First-principles data

* rock-salt MgO with 2 Nb for Mg and 6 Li for Mg in 16 formula units, lowest arrangement found, stress-free, space group Fmmm, pseudocubic axes a ≤ b ≤ c, single domain at 0 K and fixed strain: LDA (remark: not checked against measurements; r2SCAN+rVV10 misses the rise in permittivity seen in real (Be,Mg)O films) large-signal permittivity along c over ±1 MV/cm 15.0, P$_{ind}$ along c (E = 1 MV/cm) 1.24 μC/cm2, charged energy density for a c-axis field of 1 MV/cm 0.62 J/cm³